Calculated properties

- orthorhombic LaRuIrAsP (C2221, orthorhombic): OFR2 (remark: doubtful: it includes the strain energy of another functional's geometry) mixing enthalpy with respect to I-4m2 LaRuIrAs2 and I-4m2 LaRuIrP2 -3.221 meV/atom
- monoclinic La2Ru2Ir2As3P (C2, monoclinic): PBEsol (remark: doubtful: the cell and its end members may not have kept one structure) mixing enthalpy with respect to I-4m2 LaRuIrAs2 and I-4m2 LaRuIrP2 -2.231 meV/atom